formula & space group & method & remark & result \\
\hline
SrLu2H4O2 & I4/mmm & r²SCAN & or more & heaviest principal electron mass 50 m0 \\
orthorhombic Ta$_7$HfSbTeO$_{25}$ & Amm2, orthorhombic & a calculation of effective masses (r2SCAN on HSE06's structure, without spin-orbit coupling) & or more & heaviest principal electron mass 50 m0; highest hole effective mass in any crystal direction 50 m0 \\